Relaxed structures from a DFT study of these cases:
- an N vacancy with added 2 H near the interface of Si3N4 on the polar faces of Al0.25Ga0.75N
- an N vacancy near the interface of Si3N4 on the polar faces of Al0.25Ga0.75N

They can include metastable forms and reference structures, such as a clean host or a free molecule. Learned potentials proposed many of the starting structures, and made any amorphous part.

A periodic cell (Al20Ga55H23N145Si50, charge +2, net moment 1 μB), relaxed in HSE06:
293
Lattice="11.4786 0 0 -0.4415 11.4701 0 -0.3003 -0.2072 23.7841" pbc="T T T"
H 7.31 10.297 0.033
N 10.197 1.194 0.479
N 0.039 6.627 0.542
N 9.174 4.403 0.685
N 6.991 1.972 0.812
N 3.83 2.708 0.84
N 0.75 3.518 0.843
N 6.087 5.02 0.774
N 10.563 9.674 0.843
N 4.304 11.069 0.779
N 8.305 7.365 0.933
N 5.244 8.036 0.93
N 2.123 8.894 0.864
N 1.636 0.408 0.972
N 3.097 5.801 0.982
N 7.474 10.411 1.021
Ga 8.744 2.49 1.246
Ga 10.139 7.852 1.345
Al 9.254 10.961 1.332
Ga 6.54 0.263 1.428
Ga 3.363 0.886 1.443
Al 0.405 1.673 1.362
Ga 5.686 3.183 1.403
Ga 10.952 4.867 1.402
Ga 1.785 7.046 1.388
Al 0.837 10.182 1.438
Ga 2.577 4.088 1.466
Ga 7.832 5.565 1.45
Al 4.762 6.263 1.465
Ga 3.901 9.322 1.508
Ga 6.987 8.622 1.558
N 0.358 1.75 3.282
N 8.794 2.505 3.259
N 10.965 4.843 3.32
N 10.1 7.832 3.309
N 9.23 10.925 3.254
N 6.529 0.191 3.382
N 3.494 0.945 3.393
N 5.661 3.311 3.365
N 2.574 4.046 3.416
N 7.825 5.537 3.379
N 4.825 6.322 3.391
N 1.728 7.106 3.391
N 3.898 9.312 3.438
N 0.858 10.067 3.35
N 6.95 8.602 3.47
Ga 1.686 0.439 3.916
Ga 10.1 1.233 3.943
Ga 6.999 2.002 3.92
Ga 9.205 4.276 3.948
Al 3.038 5.822 3.921
Ga 10.546 9.633 3.947
Ga 3.902 2.745 3.988
Ga 0.803 3.514 3.966
Al 6.086 5.044 3.976
Ga -0.038 6.604 4.006
Ga 8.332 7.331 3.982
Al 5.217 8.07 4.025
Al 2.139 8.846 4.008
Ga 7.455 10.423 3.977
Ga 4.346 11.134 4.038
N 1.693 0.45 5.901
N 10.102 1.215 5.902
N 6.991 1.943 5.902
N 3.892 2.739 5.936
N 0.776 3.537 5.93
N 9.257 4.287 5.908
N 6.101 5.028 5.869
N 2.994 5.838 5.862
N 8.333 7.343 5.929
N 5.2 8.119 5.917
N 2.166 8.844 5.918
N 10.534 9.627 5.914
N 7.428 10.436 5.941
N -0.042 6.559 5.971
N 4.37 11.119 5.996
Al 6.551 0.199 6.524
Ga 8.763 2.483 6.498
Ga 5.667 3.237 6.518
Ga 2.571 4.043 6.515
Al 10.987 4.795 6.521
Ga 7.872 5.538 6.475
Ga 4.77 6.308 6.508
Al 1.717 7.088 6.496
Ga 6.986 8.625 6.511
Al 3.897 9.356 6.525
Ga 0.833 10.138 6.549
Ga 9.217 10.908 6.542
Ga 3.453 0.953 6.556
Ga 0.39 1.73 6.551
Ga 10.092 7.858 6.565
N 6.546 0.196 8.436
N 11.001 4.79 8.428
N 7.818 5.508 8.421
N 1.715 7.094 8.401
N 3.93 9.317 8.427
N 3.429 0.989 8.53
N 0.427 1.698 8.536
N 8.76 2.484 8.45
N 5.628 3.253 8.487
N 2.617 4.006 8.491
N 4.824 6.303 8.487
N 6.962 8.601 8.489
N 0.845 10.183 8.538
N 9.223 10.912 8.504
N 10.049 7.89 8.558
Ga 9.213 4.283 8.988
Al 6.091 4.996 9.018
Ga -0.048 6.602 9.031
Al 5.227 8.077 9.018
Ga 4.319 11.128 9.05
Ga 10.099 1.235 9.097
Ga 6.985 1.978 9.073
Al 3.896 2.746 9.091
Ga 0.852 3.511 9.119
Ga 3.015 5.811 9.079
Ga 8.258 7.288 9.083
Ga 2.157 8.857 9.105
Ga 7.443 10.404 9.068
Al 1.726 0.453 9.166
Ga 10.561 9.703 9.196
N 9.204 4.342 10.925
N 6.11 4.958 10.927
N 5.263 8.073 10.923
N 10.077 1.328 11.044
N 3.899 2.768 11.007
N -0.044 6.687 10.974
N 7.468 10.385 11.038
N 4.283 11.041 11.001
N 1.721 0.484 11.104
N 7.047 1.955 11.056
N 0.828 3.524 11.133
N 2.973 5.862 11.058
N 2.201 8.816 11.086
N 10.619 9.837 11.256
Ga 7.869 5.694 11.369
Al 8.781 2.596 11.548
Ga 10.976 4.886 11.492
Ga 4.804 6.261 11.47
Ga 10.073 8.008 11.538
Ga 7.095 8.542 11.497
Ga 6.486 0.135 11.587
Al 0.363 1.729 11.643
Ga 5.674 3.192 11.603
Al 3.956 9.261 11.571
Ga 3.509 0.972 11.689
Al 1.669 7.098 11.674
Ga 9.146 11.069 11.743
Ga 2.612 4.067 11.776
Ga 1.001 10.16 11.865
H 0.232 1.531 13.221
H 3.836 1.143 13.296
N 6.096 -0.038 13.418
N 8.915 2.975 13.355
N 10.786 5.238 13.429
H 6.267 5.775 13.401
N 8.127 5.84 13.366
N 6.988 8.266 13.409
N 5.25 6.018 13.455
N 4.055 8.639 13.545
N 1.414 7.152 13.562
N 10.046 7.876 13.561
N 5.57 3.117 13.719
N 2.957 4.359 13.666
N 9.018 0.028 13.796
N 1.585 9.83 13.828
H 6.546 3.328 13.948
H -0.044 4.547 13.864
Si 9.149 4.586 13.874
H 10.243 8.812 13.928
H 4.274 9.58 13.921
Si 8.364 7.423 14.023
Si 5.494 7.683 14.056
Si -0.134 6.774 14.165
H 0.444 2.677 14.277
Si 4.546 4.547 14.26
Si 2.382 8.355 14.343
Si 5.555 1.303 14.414
H 9.327 11.043 14.359
Si 8.817 1.751 14.544
Si 6.958 11.208 14.492
N 0.537 3.436 14.965
N 7.235 1.4 15.109
Si 2.159 3.933 15.13
Si 0.922 10.624 15.122
N 1.513 0.827 15.369
N 9.191 4.361 15.544
N 10.683 10.637 15.507
N 10.092 1.858 15.729
N 3.366 2.764 15.682
N 5.694 7.673 15.747
N 8.468 7.87 15.702
N 4.639 0.467 15.758
N 6.595 10.187 15.785
N -0.383 6.782 15.878
Si 10.597 3.481 15.999
N 4.715 4.837 15.957
N 2.813 8.049 16.012
Si -0.119 0.813 16.122
Si 3.013 1.201 16.137
H 9.022 5.127 16.181
N 1.942 5.266 16.262
Si 7.037 8.612 16.317
N 1.29 10.034 16.75
Si 9.807 7.58 16.773
Si 4.375 7.937 16.765
Si 5.266 10.88 16.786
H 6.403 2.053 16.925
Si 4.526 3.341 16.857
Si 0.487 5.738 17.039
Si 3.438 5.399 17.073
Si -0.365 10.204 17.15
N 11.045 4.214 17.45
N 4.243 9.582 17.375
Si 2.51 9.172 17.466
N 5.673 2.349 17.576
H 6.81 6.054 17.695
N -0.167 0.32 17.834
N 2.578 1.379 17.774
N 10.296 8.919 17.781
N 9.394 6.428 17.944
N 6.833 0.127 18.032
N 4.066 6.705 17.953
N 7.081 8.772 18.015
N 3.485 4.007 18.057
H 2.044 0.63 18.187
N 0.594 6.75 18.446
H 8.705 2.147 18.59
Si 7.922 5.992 18.661
Si 7.359 10.371 18.743
Si 2.672 2.732 18.809
Si 10.05 3.887 18.909
Si 5.884 1.284 19.024
N 9.645 2.209 18.965
N 8.35 4.43 19.201
Si 10.562 6.51 19.243
N 2.106 8.846 19.184
Si 10.358 0.688 19.278
N 8.973 10.675 19.345
Si 10.1 9.3 19.493
Si 6.499 8.127 19.588
Si 4.275 6.28 19.69
N 4.973 -0.072 19.811
N 1.306 3.033 19.832
Si 1.598 7.267 19.8
N 10.932 4.971 19.924
N 3.837 2.282 19.96
N 5.418 4.904 20.028
N 2.561 5.864 20.12
N 7.494 6.86 20.106
N 4.89 7.929 20.124
N 6.401 2.485 20.227
N 9.885 7.777 20.168
N 6.637 9.757 20.176
N 2.135 0.324 20.349
Si 7.104 4.055 20.306
N -0.03 9.894 20.426
Si 1.715 10.068 20.428
Si 1.124 4.657 20.48
Si 4.895 3.365 20.621
Si 3.768 0.726 20.661
Si 4.777 9.742 20.663
Si 1.124 1.598 20.913
H -0.389 10.705 20.946
N 10.985 0.934 20.993
Si 8.688 7.373 21.332
H 0.14 8.219 21.35
N 0.687 7.36 21.397
N 3.133 9.892 21.52
Si 7.256 10.093 21.78
N 8.37 0.275 22.021
N 7.343 4.323 22.04
N 0.769 4.826 22.187
N 9.544 6.026 22.214
N 8.193 8.741 22.179
H 7.565 0.827 22.334
N 4.061 0.938 22.335
N 4.501 3.639 22.271
N 5.524 10.147 22.259
Si 9.807 1.25 22.387
N 1.663 2.293 22.399
N 10.106 3.029 22.387
H 5.457 6.133 22.4
Si -0.171 6.236 22.506
Si 8.955 4.4 22.697
Si 5.757 4.745 22.804
Si 4.047 10.826 22.816
Si 3.416 2.408 22.905
Si 0.364 3.345 22.904
H 1.89 8.677 23.628
H 10.22 9.452 23.605
H 7.949 7.319 23.708
H 4.974 7.879 23.695

A periodic cell (Al20Ga55H23N145Si50, charge +1), relaxed in HSE06:
293
Lattice="11.4786 0 0 -0.4415 11.4701 0 -0.3003 -0.2072 23.7841" pbc="T T T"
H 7.318 10.288 0.022
N 10.194 1.189 0.471
N 0.034 6.623 0.533
N 9.169 4.399 0.676
N 6.987 1.964 0.798
N 3.825 2.704 0.829
N 0.746 3.513 0.833
N 6.083 5.016 0.764
N 10.56 9.669 0.835
N 4.3 11.064 0.77
N 8.301 7.361 0.922
N 5.24 8.032 0.917
N 2.119 8.889 0.855
N 1.631 0.402 0.961
N 3.092 5.798 0.965
N 7.472 10.405 1.011
Ga 8.74 2.484 1.235
Ga 10.135 7.847 1.338
Al 9.251 10.955 1.327
Ga 6.537 0.256 1.417
Ga 3.358 0.881 1.433
Al 0.402 1.668 1.353
Ga 5.682 3.176 1.388
Ga 10.949 4.864 1.392
Ga 7.828 5.561 1.44
Ga 1.78 7.041 1.38
Al 0.833 10.176 1.432
Ga 2.574 4.085 1.455
Al 4.756 6.259 1.453
Ga 6.983 8.617 1.549
Ga 3.897 9.317 1.499
N 8.791 2.494 3.244
N 9.227 10.915 3.248
N 0.355 1.744 3.271
N 5.656 3.3 3.347
N 10.964 4.838 3.307
N 10.096 7.825 3.299
N 0.854 10.06 3.342
N 6.527 0.181 3.37
N 3.49 0.937 3.381
N 2.571 4.042 3.403
N 7.821 5.529 3.365
N 4.819 6.318 3.375
N 1.723 7.1 3.38
N 3.895 9.304 3.427
N 6.946 8.595 3.457
Ga 1.682 0.432 3.912
Ga 10.098 1.223 3.935
Ga 6.995 1.993 3.91
Ga 9.204 4.265 3.933
Al 3.034 5.817 3.916
Ga 10.542 9.623 3.947
Ga 3.897 2.739 3.977
Ga 0.8 3.508 3.959
Al 6.077 5.036 3.958
Ga -0.043 6.598 4.003
Ga 8.327 7.324 3.977
Al 5.216 8.064 4.02
Al 2.136 8.839 4.003
Ga 7.452 10.412 3.976
Ga 4.342 11.127 4.031
N 6.085 5.016 5.84
N 1.689 0.441 5.892
N 10.101 1.201 5.891
N 6.987 1.931 5.887
N 3.884 2.73 5.92
N 0.774 3.53 5.918
N 9.261 4.269 5.882
N 2.988 5.832 5.85
N 8.328 7.328 5.917
N 5.201 8.113 5.907
N 2.165 8.836 5.909
N 10.53 9.614 5.911
N 7.425 10.421 5.938
N -0.047 6.554 5.964
N 4.367 11.11 5.986
Ga 7.863 5.513 6.447
Al 6.548 0.188 6.52
Ga 0.386 1.723 6.548
Ga 8.761 2.47 6.487
Ga 5.661 3.228 6.504
Ga 2.568 4.038 6.511
Al 10.983 4.788 6.512
Ga 4.767 6.303 6.502
Al 1.713 7.082 6.495
Ga 6.989 8.606 6.529
Al 3.898 9.347 6.525
Ga 0.83 10.128 6.548
Ga 9.214 10.896 6.543
Ga 3.45 0.945 6.551
Ga 10.078 7.846 6.58
N 6.543 0.186 8.428
N 8.76 2.458 8.432
N 10.998 4.787 8.415
N 7.799 5.44 8.356
N 1.713 7.09 8.395
N 3.933 9.309 8.423
N 3.425 0.982 8.518
N 0.424 1.694 8.527
N 5.615 3.236 8.464
N 2.615 4.003 8.48
N 4.822 6.301 8.47
N 6.974 8.577 8.501
N 0.846 10.178 8.529
N 9.222 10.899 8.502
N 10.031 7.878 8.564
Ga 9.21 4.258 8.966
Al 6.075 4.979 8.997
Ga -0.057 6.606 9.029
Al 5.235 8.068 9.029
Ga 10.098 1.221 9.097
Ga 6.98 1.975 9.063
Al 3.89 2.74 9.087
Ga 0.849 3.512 9.115
Ga 3.019 5.809 9.085
Ga 8.241 7.202 9.127
Ga 2.16 8.852 9.107
Ga 7.44 10.39 9.07
Ga 4.316 11.121 9.051
Al 1.725 0.45 9.162
Ga 10.561 9.688 9.198
N 9.217 4.303 10.906
N 6.108 4.957 10.901
N 5.26 8.086 10.931
N 10.081 1.326 11.041
N 7.04 1.984 11.041
N 3.903 2.775 10.994
N 2.986 5.864 11.046
N -0.034 6.698 10.966
N 7.446 10.465 11.038
N 4.278 11.05 10.999
N 1.731 0.505 11.093
N 0.827 3.533 11.12
N 2.202 8.821 11.084
Ga 7.888 5.723 11.181
N 10.667 9.89 11.233
H 8.694 8.336 11.351
Al 8.781 2.59 11.541
Ga 10.967 4.893 11.484
Ga 4.825 6.254 11.54
Ga 6.468 0.192 11.582
Al 0.366 1.74 11.633
Ga 5.672 3.221 11.607
Ga 6.983 8.695 11.59
Al 3.948 9.27 11.593
Ga 3.511 0.992 11.689
Al 1.691 7.09 11.679
Ga 10.281 8.087 11.694
Ga 2.613 4.073 11.773
Ga 9.156 11.073 11.756
Ga 1.029 10.193 11.876
H 0.235 1.537 13.211
H 3.811 1.149 13.292
N 6.092 -0.011 13.412
N 8.906 2.961 13.355
N 10.769 5.228 13.418
N 8.099 5.838 13.383
N 6.985 8.272 13.436
N 5.143 6.056 13.455
N 10.033 7.832 13.534
H 7.102 5.651 13.564
N 1.397 7.165 13.553
N 4.062 8.665 13.55
N 5.561 3.126 13.716
N 2.953 4.317 13.655
N 9.015 0.021 13.803
H -0.062 4.537 13.848
N 1.598 9.853 13.823
H 6.538 3.328 13.944
Si 9.171 4.561 13.87
H 4.281 9.596 13.942
Si 8.437 7.525 14.012
Si 5.48 7.614 14.048
Si -0.188 6.832 14.144
Si 4.553 4.629 14.219
H 0.44 2.672 14.284
Si 2.383 8.36 14.325
Si 5.553 1.324 14.417
H 9.318 11.011 14.36
Si 6.948 11.21 14.488
Si 8.816 1.739 14.551
N 0.535 3.431 14.97
N 7.233 1.401 15.118
Si 2.164 3.923 15.117
Si 0.896 10.622 15.111
N 1.507 0.827 15.367
N 9.185 4.359 15.541
N 10.668 10.661 15.523
N 10.085 1.863 15.738
N 3.355 2.752 15.69
N 5.687 7.663 15.75
N 8.462 7.877 15.712
N 4.637 0.468 15.757
N 6.581 10.187 15.78
N 4.701 4.835 15.944
N -0.39 6.783 15.874
Si 10.597 3.482 15.999
N 2.804 8.053 16.006
Si -0.117 0.822 16.127
Si 3.007 1.192 16.136
H 9.039 5.147 16.158
N 1.939 5.26 16.254
Si 7.024 8.607 16.303
N 1.28 10.037 16.744
Si 4.521 3.341 16.837
Si 9.808 7.592 16.761
Si 4.367 7.936 16.753
Si 5.257 10.877 16.776
H 6.399 2.052 16.916
Si 0.485 5.746 17.018
Si 3.435 5.397 17.058
Si -0.373 10.215 17.148
N 11.038 4.22 17.448
Si 2.501 9.172 17.449
N 4.236 9.582 17.373
N 5.672 2.354 17.569
H 6.803 6.06 17.691
N -0.164 0.33 17.846
N 2.577 1.368 17.778
N 10.299 8.925 17.785
N 9.39 6.438 17.938
N 4.053 6.705 17.947
N 6.831 0.126 18.026
N 7.074 8.774 18.007
N 3.486 4.006 18.052
H 2.033 0.627 18.191
N 0.592 6.748 18.439
H 8.701 2.15 18.584
Si 7.92 6 18.649
Si 7.356 10.37 18.733
Si 2.668 2.733 18.797
Si 10.044 3.892 18.9
Si 5.885 1.286 19.009
N 9.636 2.214 18.971
N 8.344 4.436 19.192
Si 10.558 6.514 19.231
N 2.099 8.848 19.177
Si 10.352 0.692 19.274
N 8.968 10.678 19.345
Si 10.099 9.303 19.489
Si 6.493 8.129 19.575
Si 4.267 6.282 19.675
N 4.97 -0.066 19.805
N 1.297 3.033 19.822
Si 1.594 7.268 19.788
N 10.924 4.976 19.921
N 3.819 2.289 19.967
N 5.413 4.908 20.024
N 2.555 5.864 20.118
N 7.489 6.864 20.099
N 4.885 7.93 20.116
N 6.392 2.489 20.216
N 9.884 7.778 20.165
N 6.632 9.758 20.169
N 2.13 0.322 20.348
Si 7.096 4.061 20.293
N -0.034 9.893 20.432
Si 1.71 10.066 20.42
Si 1.117 4.658 20.468
Si 4.888 3.368 20.611
Si 3.764 0.729 20.653
Si 4.773 9.744 20.651
Si 1.12 1.6 20.902
H -0.391 10.707 20.948
N 10.981 0.935 20.991
Si 8.683 7.375 21.322
H 0.14 8.22 21.347
N 0.684 7.36 21.394
N 3.13 9.891 21.512
Si 7.251 10.093 21.769
N 8.365 0.276 22.015
N 7.34 4.323 22.031
N 0.763 4.825 22.178
N 9.538 6.027 22.208
N 8.189 8.743 22.173
H 7.56 0.828 22.329
N 4.058 0.936 22.329
N 4.499 3.639 22.265
N 5.521 10.147 22.251
Si 9.804 1.248 22.378
N 1.659 2.293 22.39
N 10.101 3.028 22.38
H 5.459 6.135 22.394
Si -0.176 6.235 22.495
Si 8.95 4.4 22.687
Si 5.754 4.745 22.794
Si 4.043 10.823 22.805
Si 3.412 2.407 22.893
Si 0.36 3.344 22.894
H 1.885 8.672 23.619
H 10.216 9.448 23.597
H 7.948 7.316 23.697
H 4.97 7.878 23.682

A periodic cell (Al20Ga55H23N145Si50, net moment 1 μB), relaxed in HSE06:
293
Lattice="11.4786 0 0 -0.4415 11.4701 0 -0.3003 -0.2072 23.7841" pbc="T T T"
H 7.321 10.288 0.018
N 10.198 1.19 0.469
N 0.037 6.624 0.53
N 9.171 4.4 0.672
N 6.991 1.963 0.79
N 3.828 2.704 0.828
N 0.749 3.513 0.83
N 6.087 5.015 0.762
N 2.123 8.889 0.849
N 10.564 9.669 0.829
N 4.303 11.065 0.768
N 8.306 7.361 0.917
N 5.244 8.031 0.912
N 1.635 0.402 0.951
N 3.097 5.797 0.953
N 7.476 10.405 1.006
Ga 8.742 2.484 1.238
Ga 10.14 7.847 1.338
Al 9.255 10.955 1.327
Ga 6.542 0.256 1.419
Ga 3.361 0.881 1.435
Al 0.407 1.667 1.352
Ga 5.687 3.174 1.389
Ga 10.951 4.863 1.391
Ga 7.832 5.562 1.441
Ga 1.786 7.04 1.377
Al 0.839 10.177 1.429
Ga 2.578 4.087 1.456
Al 4.76 6.259 1.452
Ga 6.988 8.617 1.548
Ga 3.902 9.316 1.499
N 8.796 2.492 3.241
N 9.231 10.914 3.242
N 0.361 1.74 3.268
N 5.662 3.298 3.344
N 10.969 4.834 3.302
N 10.103 7.824 3.294
N 0.861 10.059 3.335
N 6.533 0.18 3.367
N 3.495 0.936 3.379
N 2.577 4.041 3.399
N 7.827 5.527 3.361
N 4.825 6.316 3.369
N 1.732 7.098 3.372
N 3.902 9.303 3.423
N 6.952 8.593 3.452
Ga 1.688 0.429 3.919
Ga 10.103 1.22 3.939
Ga 7.001 1.991 3.918
Ga 9.209 4.263 3.936
Al 3.041 5.815 3.921
Ga 10.549 9.624 3.947
Ga 3.903 2.737 3.982
Ga 0.806 3.505 3.961
Al 6.084 5.035 3.96
Ga -0.035 6.595 4.001
Ga 8.333 7.323 3.98
Al 5.223 8.062 4.023
Al 2.143 8.838 4.002
Ga 7.457 10.409 3.982
Ga 4.348 11.125 4.034
N 6.095 5.013 5.836
N 2.999 5.827 5.846
N 1.697 0.437 5.891
N 10.106 1.196 5.889
N 6.993 1.928 5.888
N 3.893 2.728 5.92
N 0.783 3.523 5.915
N 9.269 4.264 5.877
N 8.339 7.326 5.91
N 5.21 8.11 5.905
N 2.173 8.834 5.902
N 10.538 9.615 5.9
N 7.43 10.416 5.936
N -0.033 6.545 5.951
N 4.373 11.108 5.983
Al 6.555 0.183 6.529
Ga 8.768 2.467 6.496
Ga 5.67 3.229 6.515
Ga 2.576 4.035 6.518
Al 10.991 4.782 6.514
Ga 7.874 5.513 6.458
Ga 4.778 6.3 6.51
Al 1.724 7.078 6.496
Ga 7 8.598 6.549
Al 3.906 9.343 6.528
Ga 3.457 0.943 6.559
Ga 0.391 1.717 6.555
Ga 10.093 7.842 6.576
Ga 0.836 10.123 6.555
Ga 9.219 10.889 6.553
N 6.545 0.182 8.429
N 8.767 2.45 8.435
N 11.008 4.775 8.409
N 7.812 5.435 8.354
N 1.735 7.084 8.386
N 3.939 9.309 8.418
N 3.428 0.981 8.52
N 0.427 1.684 8.527
N 5.623 3.236 8.469
N 2.621 3.997 8.481
N 4.834 6.295 8.468
N 10.069 7.874 8.532
N 6.989 8.563 8.508
N 0.855 10.173 8.528
N 9.224 10.888 8.504
Ga 9.216 4.256 8.981
Al 6.097 4.983 9.011
Ga -0.036 6.593 9.031
Al 5.24 8.064 9.044
Ga 10.099 1.209 9.107
Ga 6.986 1.969 9.073
Al 3.898 2.737 9.094
Ga 0.854 3.503 9.121
Ga 3.034 5.806 9.095
Ga 2.167 8.844 9.115
Ga 7.439 10.377 9.095
Ga 4.319 11.116 9.059
Al 1.728 0.442 9.169
Ga 8.292 7.197 9.19
Ga 10.568 9.671 9.208
N 9.232 4.272 10.913
N 6.133 4.965 10.909
N 5.177 8.092 10.93
N 7.037 1.984 11.047
N 3.909 2.769 10.998
N 0.056 6.642 10.953
N 7.416 10.472 11.047
N 4.264 11.055 11.005
N 1.724 0.49 11.099
N 10.08 1.3 11.05
N 0.838 3.507 11.123
N 3.011 5.846 11.051
N 2.186 8.82 11.09
Ga 7.938 5.768 11.186
N 10.649 9.844 11.231
H 8.628 8.317 11.318
Al 8.784 2.574 11.546
Ga 10.98 4.878 11.473
Ga 4.844 6.261 11.539
Ga 6.968 8.623 11.549
Ga 6.461 0.188 11.587
Al 0.362 1.722 11.639
Ga 5.682 3.233 11.603
Ga 10.22 7.975 11.601
Al 3.922 9.278 11.604
Ga 3.502 0.988 11.692
Al 1.72 7.075 11.686
Ga 9.141 11.028 11.735
Ga 2.619 4.067 11.769
Ga 0.989 10.165 11.873
H 0.234 1.542 13.22
H 3.806 1.161 13.301
N 6.072 -0.004 13.418
N 8.896 2.965 13.361
N 10.765 5.236 13.411
N 8.096 5.86 13.366
H 7.098 5.673 13.538
N 5.145 6.07 13.464
N 10.03 7.848 13.506
N 6.963 8.317 13.472
N 1.402 7.162 13.562
N 4.048 8.673 13.569
N 5.556 3.135 13.723
N 2.953 4.32 13.658
N 8.998 0.026 13.811
H -0.067 4.552 13.844
N 1.585 9.852 13.833
Si 9.163 4.575 13.853
H 6.534 3.334 13.951
Si 8.431 7.559 13.989
H 4.267 9.607 13.954
Si -0.2 6.852 14.122
Si 5.478 7.632 14.056
Si 4.554 4.642 14.217
H 0.432 2.683 14.275
Si 2.374 8.363 14.332
Si 5.542 1.332 14.415
H 9.3 11.012 14.359
Si 6.932 11.207 14.485
Si 8.802 1.738 14.551
N 0.53 3.435 14.971
N 7.219 1.403 15.124
Si 2.16 3.928 15.114
Si 0.886 10.627 15.114
N 1.498 0.833 15.375
N 9.178 4.377 15.53
N 10.659 10.669 15.531
N 10.073 1.872 15.743
N 3.345 2.756 15.698
N 8.462 7.892 15.705
N 4.626 0.473 15.765
N 5.676 7.663 15.766
N 6.567 10.195 15.789
N 4.695 4.839 15.949
N -0.394 6.796 15.866
Si 10.585 3.494 15.987
N 2.793 8.059 16.021
Si -0.128 0.832 16.127
Si 2.999 1.195 16.14
H 9.046 5.173 16.138
N 1.934 5.263 16.257
Si 7.018 8.611 16.293
Si 9.804 7.602 16.75
Si 4.514 3.346 16.837
Si 4.358 7.942 16.762
N 1.273 10.05 16.754
Si 5.247 10.882 16.777
H 6.384 2.049 16.909
Si 0.477 5.757 17.006
Si 3.43 5.4 17.059
Si -0.38 10.225 17.152
N 11.027 4.229 17.441
Si 2.492 9.179 17.45
N 4.228 9.589 17.386
N 5.666 2.357 17.57
H 6.795 6.067 17.688
N 2.575 1.369 17.785
N 10.296 8.931 17.788
N -0.172 0.34 17.851
N 9.385 6.449 17.933
N 6.83 0.132 18.03
N 4.044 6.707 17.954
N 7.073 8.778 18.005
N 3.483 4.011 18.058
H 2.025 0.629 18.193
N 0.588 6.752 18.437
H 8.708 2.153 18.553
Si 7.915 6.007 18.642
Si 7.353 10.373 18.73
Si 2.662 2.738 18.797
Si 10.039 3.898 18.892
Si 5.888 1.289 19.006
N 9.627 2.22 18.977
N 8.337 4.442 19.186
Si 10.552 6.52 19.223
N 2.093 8.851 19.182
Si 10.346 0.698 19.276
N 8.964 10.682 19.35
Si 10.096 9.307 19.489
Si 6.489 8.134 19.569
Si 4.26 6.286 19.675
N 4.968 -0.057 19.807
N 1.286 3.036 19.819
Si 1.588 7.27 19.786
N 10.916 4.981 19.917
N 3.803 2.3 19.979
N 5.409 4.913 20.027
N 2.548 5.866 20.121
N 7.485 6.868 20.096
N 4.882 7.933 20.118
N 6.385 2.496 20.214
N 9.882 7.781 20.164
N 6.627 9.762 20.166
Si 7.091 4.067 20.289
N 2.127 0.323 20.352
N -0.039 9.896 20.438
Si 1.706 10.068 20.423
Si 1.109 4.662 20.463
Si 4.883 3.373 20.611
Si 4.771 9.748 20.649
Si 3.76 0.735 20.653
Si 1.117 1.603 20.9
N 10.978 0.939 20.992
H -0.395 10.711 20.951
Si 8.68 7.377 21.317
H 0.135 8.222 21.347
N 0.681 7.363 21.395
N 3.129 9.893 21.514
Si 7.249 10.096 21.766
N 8.364 0.278 22.018
N 7.34 4.325 22.027
N 0.757 4.827 22.174
N 9.535 6.029 22.207
N 8.186 8.745 22.169
N 5.52 10.15 22.249
N 4.057 0.938 22.329
N 4.5 3.641 22.267
H 7.563 0.822 22.356
Si 9.803 1.25 22.379
N 1.659 2.297 22.387
N 10.101 3.03 22.379
H 5.455 6.135 22.396
Si -0.178 6.238 22.494
Si 8.95 4.401 22.685
Si 5.756 4.745 22.794
Si 4.042 10.826 22.805
Si 3.413 2.409 22.893
Si 0.36 3.346 22.893
H 1.891 8.672 23.613
H 10.219 9.448 23.592
H 7.952 7.315 23.693
H 4.975 7.878 23.678
